amorphous In-Ga-Zn-O (In:Ga:Zn = 2:1:1), H atom (neighbours In at 1.75 Å (which has 4 O); nearest O at 2.59 and 2.73 Å; H at 2.29 Å) at two interstitial H from a split H2 (charge 0; as one H on metal and a hydroxyl; the metals nearest to either H are In at 1.7 Å, Zn at 2.5 Å, Ga at 2.6 Å, In at 2.6 Å and Ga at 3.0 Å) / HSE06 on r2SCAN geometries (remark: such values missed their lab check, which had only other elements; a learned potential made the glass; the structure isn't a minimum in HSE06) / ²H quadrupole coupling constant C_Q 0.054 MHz / EFG asymmetry parameter η 0.09
fluorinated monoclinic HfO2(-111), with 18.3 F per nm², one impact of a neutral 25 eV Xe atom, incident along the normal, on a line that passes 1.14 Å from F 1.0 Å above the top and 1.30 Å from Hf 0.5 Å below the top, slab at 0 K, depths below the host's highest atom, negative above it / r2SCAN molecular dynamics (remark: the total energy wasn't well conserved; one trajectory, not a mean) / instantaneous slab kinetic energy (t = 66.1 fs) 7.10 eV / instantaneous slab kinetic energy (t = 90.1 fs) 8.29 eV / instantaneous slab kinetic energy (t = 165.1 fs) 6.58 eV / instantaneous slab kinetic energy (t = 222.1 fs) 7.81 eV / instantaneous slab kinetic energy (t = 249.1 fs) 8.13 eV / instantaneous slab kinetic energy (t = 303.1 fs) 7.67 eV
Si2H6 adsorbed on a PtSi(011) slab (axes b < a < c), Si-terminated and precovered with 15.8 Si per nm², surface cell area 1.58 nm² / rev-vdW-DF2 (remark: the search may have missed a lower arrangement of the layer) / total net Bader charge summed over the adsorbate atoms -0.03 e / work function shift upon adsorption -0.06 eV / highest unscaled harmonic adsorbate frequency ω_max 2155 cm⁻¹
gaseous CoCp(NCMe), name: (acetonitrile)(cyclopentadienyl)cobalt / ωB97M-V//ωB97X-D3(BJ) (remark: a ground state's spin is unsure) / cobalt 3d content of the orbital vacated by vertical electron removal 77 % / nitrogen 2p content of the orbital vacated by vertical electron removal 10 % / carbon 2p content of the orbital vacated by vertical electron removal 8 % / rms radius of the hole orbital for vertical ionization 1.2 angstrom
Al3GaP4 (P-43m, #215), Ni-for-Al substitution (NiAl), alloy with an ordered atomic arrangement / DD-RSH-CAM (remark: less sure for a partly filled d or f shell; this method missed its lab check) / acceptor ionization energy (0/-) 0.29 eV / (0/-) CTL below the CBM 2.18 eV
amorphous In-Zn mixed oxide with a molar In-to-Zn ratio of 1:1, In atom (bonded to 5 O; 3.28 Å from the defect) at an O vacancy (charge +2; the missing O was bonded to 2 In and 2 Zn; nearest metals Zn at 2.1 Å, Zn at 2.2 Å, In at 2.3 Å, In at 2.8 Å and In at 3.3 Å) / r²SCAN (remark: such values missed their lab check, which had only other elements; a learned potential made the glass) / indium-115 quadrupolar coupling C_Q 311 MHz / EFG asymmetry parameter η 0.63
the gas-phase dissociation Sc(iPr)Cl2⁻ (rearranged) → Sc(iPr)Cl + Cl⁻ / ωB97M-V//ωB97X-D3(BJ) (remark: not checked against measurements) / energy of dissociation at 0 K 2.96 eV
the reaction RuCp2* + O* → Ru(cyclo[CCHCHCHCH])(Cp)* + OH* on Ru(10-15) precovered with 8.9 O per nm², 1.69 nm² cell / harmonic transition-state theory on r2SCAN+rVV10//rev-vdW-DF2 (remark: the same calculation in rev-vdW-DF2 missed its lab check on clean surfaces' barriers; the layer rearranges into a higher form than its reference, and a lower one may exist; an adsorbate's ring lies on the surface, and has nearly left its metal; the layer rearranges into a lower form than its reference; the layer has a lower arrangement that the search missed; the barrier may be far too high, as the path may not begin at the reactant's lowest pose; the search may have missed a lower arrangement of the layer; may be too fast, as any rise to the separated fragments isn't counted) / base-10 logarithm of the per-site forward rate constant in s⁻¹ at 200 °C and unit coverages -7.3 / base-10 logarithm of the per-site forward rate constant in s⁻¹ at 300 °C and unit coverages -3.9 / base-10 logarithm of the per-site forward rate constant in s⁻¹ at 400 °C and unit coverages -1.4
F-43m BP containing 6.7×10²⁰ cm⁻³ of Ge_P defects (1.56% of P sites), neutral dopants in a periodic supercell, undoped r2SCAN lattice parameters, without SOC / r²SCAN (remark: not checked against measurements) / band velocity at the Fermi surface normalized to the undoped band's (corrected for the dopant array's band folding) 0.94 / spectral weight of the band crossing E_F after unfolding 84 % / germanium admixture in the band at the Fermi energy 5.5 % / band weight on replaced host atom (undoped, at FS) 0.9 %
AbA/CaC/BcB/CaC/AbA/BcB stacking of 6-layer WS2, site order: bottom to top, uppercase = anion / optB86b-vdW (remark: not checked against measurements; this method probably binds layers somewhat too strongly) / interlayer binding energy per interface 25.13 meV/Å^2
P21/c monoclinic Hf0.5Zr0.5O2 with cation-site Al (6.25%) and anion-site H (3.12%), cell and ions relaxed to zero stress, single Hf15Zr15Al2O62H2 SQS cell / r2SCAN+rVV10 / O effective coordination number 3.4 / average bond length of O 2.116 angstrom / H effective coordination number 2.2 / average bond length of H 2.045 angstrom
planar-constrained hexagonal h-AlN doped with Zr on 6.25% of cation sites and charge-balanced by 2.08% cation vacancies, in-plane cell vectors of the wurtzite phase's (0001) plane scaled by -3% biaxial strain, one special quasi-random Al44Zr3N48 cell / r2SCAN+rVV10 / Al effective coordination number 3.2 / average bond length of Al 1.771 angstrom / Zr effective coordination number 3.8 / average bond length of Zr 1.980 angstrom / N effective coordination number 3.1 / average bond length of N 1.780 angstrom
AsH3 on hydroxylated bixbyite In2O3(111) with 3.4 bridging OH per nm², intact molecule, surface coverage 0.56 nm^-2 / RPBE-D3//r2SCAN+rVV10 (remark: not checked against measurements) / binding energy to the surface (negative if bound) -0.44 eV
reaction of W(NH2)2F4 with NH3 to form W(NH2)3F3 and HF in the gas phase / ωB97X-D3(BJ) / first reactant's reacting W–F bond length 1.88 angstrom / MBO of the reacting W–F bond in reactant 1 0.96 / q_Hirshfeld(W) in the first reactant 0.86 e / H–N interatomic distance for the bond undergoing reaction in the second reactant 1.01 angstrom / BO_Mayer(H–N) of the reacting bond in reactant 2 1.00
bare (100) face of diamond, reconstructed 2×1 with symmetric dimers, C atom (in CH3O; bonded to 3 H and O) of reacted MeOH (split into CH3O (on C) and H (on C)), adsorbate coverage of 0.99 per nm² / PBEsol ΔSCF on r2SCAN+rVV10 geometries (remark: not checked against measurements; other products may be lower) / C 1s binding energy shift relative to C bonded to 3 H and O in gas-phase methanol -0.85 eV
antipolar orthorhombic Pbca ZrO2 with cation fractions of 6.25% lanthanum and 6.25% tantalum, epitaxially strained to the (001) plane of the polar phase at 0% biaxial strain, in its own lowest-energy orientation, single Zr28La2Ta2O64 SQS / r2SCAN+rVV10 / V per cation 34.16 Å³ / average biaxial film stress σ_f (compressive negative) -0.1 GPa
the aqueous cleavage of the Ge-O bond of Ge(GeH3)3-OGeH3 (a cluster model of germanium's native oxide) by acid hydrolysis with H3O⁺, 3 further explicit waters, etchant at 1 mol/L, associative path / ωB97M-V/SMD//B3LYP-D4 (remark: this method missed its lab check; rough, as its top isn't a saddle) / in vacuo electronic energy contribution to the free energy of activation at 25 °C -33.6 kJ mol⁻¹ / implicit solvation contribution to the free energy barrier at 25 °C -2.6 kJ mol⁻¹ / zero-point vibrational energy (ZPVE) contribution to the Gibbs energy of activation at 25 °C 8.2 kJ mol⁻¹ / thermal enthalpy term in the activation free energy at 25 °C 0.1 kJ mol⁻¹ / contribution of the entropy of activation to ΔG‡ at 25 °C (−TΔS‡) 57.3 kJ mol⁻¹
amorphous In-Ga mixed oxide with a molar In-to-Ga ratio of 1:2, Ga atom (bonded to 4 O; 3.22 Å from the defect) at an O vacancy holding one H (charge +1; as H on metal; the missing O was bonded to 1 In and 2 Ga; nearest metals Ga at 1.7 Å, In at 2.0 Å, Ga at 2.6 Å, Ga at 3.3 Å and In at 3.4 Å) / LAK on r2SCAN geometries (remark: such values missed their lab check; a learned potential made the glass) / ⁷¹Ga quadrupolar coupling constant C_Q 11.4 MHz
a single Ti adatom on Cu(111) under 1.5% of biaxial compression / r2SCAN+rVV10 (remark: not checked against measurements) / lowest hopping diffusion barrier 0.002 eV
Cu at the Σ5 (001) twist grain boundary in bcc Mo, substituting for Mo, 1.01 solute atoms per nm² / LAK + Landauer transport (remark: the same calculation in r2SCAN missed its lab check on pure metals' clean boundaries; may not be converged) / increase in resistance-area product over the clean boundary 0.020 fΩ m² / area-normalized resistance 1.20 fΩ m² / electron reflection coefficient R (mean) 59.0 % / Landauer conductance per unit area 0.4900 ×10¹⁵ S/m²
BN (F-43m, #216), vacancy–Mg defect pair (VN–MgB), charge -1, spin 1/2, about Cs symmetry, nucleus: B with 3 N at 1.52 to 1.61 Å, 2.75 Å from the atom with the most spin, mean of 2 alike / HSE (remark: in a test radical the isotropic part was over 25% off the all-electron value) / isotropic component of the boron-11 hyperfine interaction 47.3 MHz / ¹¹B anisotropic hyperfine constant b (A∥ = a + 2b) 5.84 MHz
amorphous Ga-Zn oxide (Ga:Zn = 1:5), O atom (neighbours Zn at 1.95 Å (which has 5 O), Zn at 1.98 Å (4 O), Zn at 1.99 Å (4 O), Zn at 2.02 Å (4 O)), defect-free, quenched sample 3, 1 eV broadening, energy scale calibrated to ZnO's measured peak / LAK with a full core hole on r2SCAN geometries (remark: such values missed their lab check; a learned potential made the glass) / 5th peak energy in O K-XANES (of 5 peaks) 546.8 eV
one adsorbed B atom on an Re(0001) substrate / RPBE (remark: not checked against measurements) / adatom adsorption energy, E_ads = E(slab+atom) − E(slab) − E(atom) -5.833 eV
amorphous SiO2 slab bearing 4.1 OH per square nanometer of surface, band of the antisymmetric Si-C stretch of CH3 bonded to Si (mixed with the skeletal bend at Si bonded to two C and two O; rock of CH3 bonded to Si; one mode per cell) at the reacting site after the step O-H* + SiMe3(OMe) → O-SiMe2(OMe)* + CH4, cell area 1.5 nm² / GGA-PBEsol (remark: one small patch, and a learned potential made the glass; the product may have lower forms) / mean bond length ⟨r⟩ of the stretching bonds 1.849 angstrom
wurtzite GaN (P63mc), interstitial As, charge +3, no free-carrier scattering, 1e20 defects/cm³, averaged over directions / PBEsol (partly with r2SCAN force constants) + T-matrix and Boltzmann transport (remark: the same calculation in r2SCAN missed its lab check on dopants that give free carriers; the defect's scattering is probably a little low; rough, as an atom is too loosely held to be harmonic) / lattice contribution to thermal conductivity at 300 K including boundary scattering with L_b = 20 nm 12.7 W/(m·K) / lattice contribution to thermal conductivity at 300 K including boundary scattering with L_b = 100 nm 23.8 W/(m·K) / lattice contribution to thermal conductivity at 300 K including boundary scattering with L_b = 1000 nm 40.2 W/(m·K)
2H-WS2 (P63/mmc) substitutionally doped with vanadium to 5.7×10²⁰ cm⁻³ (3.12% of the tungsten sites), ordered uncharged dopants in a bulk layered crystal, r2SCAN+rVV10-optimized lattice of the undoped material, spin-orbit effects ignored / HSE06 on r2SCAN+rVV10 geometries (remark: not checked against measurements) / separation above the conduction band edge of the valley at 0.25 of the way from K to H, undoped host 0.119 eV / change on doping of the conduction-band valley energy at 0.25 from K to H relative to E_C -0.031 eV
monoclinic Ga2O3, Pd-for-Ga substitution (PdGa), charge -1, spin 1, on the Ga site with 6 O at a mean 2.00 Å, about Cs symmetry, nucleus: Ga with 4 O at 1.79 to 1.87 Å, 3.4 Å from the atom with the most spin, mean of 2 alike / r2SCAN on HSE06 geometries (remark: the isotropic part lacks core polarization; in a test radical the isotropic part was over 25% off the all-electron value) / ⁶⁹Ga isotropic hyperfine coupling 13.0 MHz / ⁶⁹Ga anisotropic hyperfine parameter b (A∥ = a + 2b) 1.15 MHz
aqueous Ti(OH)3-OTi(OH)3 + F⁻ reaction (Ti–O cleavage, TiO2 cluster model), 2 additional explicit waters, etchant concentration 1 mol/L, via initial coordination of the entering group to the metal / r2SCAN-D4/SMD//B3LYP-D4 (remark: this method missed its lab check; includes the metal's uptake of water; the metal may hold too few waters; forms with a further bridge, which can be much lower, were left out) / free energy of the pre-reaction complex with respect to the isolated reactants at 25 °C -22.2 kJ mol⁻¹ / ΔG_TS1 relative to the sum of the isolated reactants (Ti–F bond making, T = 25 °C) -7.4 kJ mol⁻¹ / relative Gibbs energy ΔG of the intermediate (bond uncleaved, incoming non-water group bound to the metal, 25 °C, separated reactants as zero) -36.1 kJ mol⁻¹ / ΔG(isolated reactants → transition state 2) for cleavage of the Ti–O bond at 25 °C 1.0 kJ mol⁻¹ / G(product complex) − G(separated reactants) at 25 °C -3.4 kJ mol⁻¹
B1 MgO, Cd-for-Mg substitution (CdMg), charge +1, spin 1/2, about D2h symmetry, nucleus: Mg with 6 O at 2.06 to 2.15 Å, 2.15 Å from the atom with the most spin, mean of 4 alike / r2SCAN on HSE06 geometries (remark: the isotropic part lacks core polarization) / isotropic HFCC of magnesium-25 1.02 MHz / anisotropic ²⁵Mg hyperfine coupling constant b (A∥ = a + 2b) 0.05 MHz
θ-Al2O3, Si–Hf defect pair (SiAl–HfAl), charge -1, spin 1/2, on the Al site with 4 O at a mean 1.77 Å and the Al site with 6 O at a mean 1.93 Å, about Cs symmetry, nucleus: Al with 6 O at 1.78 to 1.98 Å, 3.08 Å from the atom with the most spin, mean of 2 alike / DD-PBE0 on HSE06 geometries / ²⁷Al nuclear quadrupole coupling constant (NQCC) -5.87 MHz / net spin within the atom's Voronoi cell 0.008 electrons
4H-SiC (P63mc), vacancy of Si next to interstitial F, on the hexagonal site of Si, net spin 0 μB at charge +1 and 1 μB at charge 0 / HISS (remark: the same atoms are lower as another defect; the spin is unsure) / mass-weighted lattice relaxation ΔQ between the +1 and 0 charge states 1.34 amu^½ Å / maximum displacement of any atom between the q = +1 and q = 0 geometries 0.24 angstrom
CH3CCHCCH2(ads) on RuAl(100) with Al termination and a precoverage of 7.4 Al/nm², surface cell area 1.07 nm² / r2SCAN+rVV10//rev-vdW-DF2 (remark: the same calculation in rev-vdW-DF2 missed its lab check on clean surfaces) / formation energy with CH4(g) and H2(g) as reference states 5.44 eV / coverage-induced change in adsorption energy from the clean surface (positive if weaker) -0.53 eV